r2SCAN meta-GGA gives intergranular diffusion of Th along the Σ5 (310)[001] symmetrical tilt boundary in fcc Ir (remark: this method missed its lab check) a substitutional thorium energy relative to the most stable thorium state there of 0.00 eV, a ΔE(Th_Ir–V_Ir) vs. the lowest-energy Th configuration there of 0.63 eV and an energy difference between the Th interstitial or interstitialcy and the most stable state of Th there of 1.21 eV.